At the DFT-r2SCAN level, SrCu3InS4 (space group Ama2, orthorhombic) shows a conduction-band effective mass of 0.24 m_e.
According to HSE06+D3, N (space group P63/mmc) (-2% biaxial strain in the (0001) plane) has a conduction-band effective mass of 1.51 m_e.
According to DFT-PBEsol, BiPTe2S4 (space group P1, triclinic) has a conduction-band effective mass of 1.27 m_e.
According to DFT-r2SCAN, Pb2TiSnO6 (space group Pmm2) has a conduction-band effective mass of 0.65 m_e.
Measurements on unstrained Bi2Te3 (tetradymite, R-3m) find an electron mass of 0.58 m_e (density-of-states). According to HSE06+D3, bismuth telluride (space group P-3m1, trigonal) (under biaxial strain of +1% in the (0001) plane) has a conduction-band effective mass of 0.13 m_e.
At the r2SCAN+D3(BJ) level, BiAs7O12 (space group P1, triclinic) shows a conduction-band effective mass of 1.32 m_e.
According to vdW-DF-cx, CdN3 (space group P21/c, monoclinic) has a conduction-band effective mass of 0.51 m_e.
According to SCAN, Li2GeCl4 (space group I4/mmm, tetragonal) has a conduction-band effective mass of 0.23 m_e.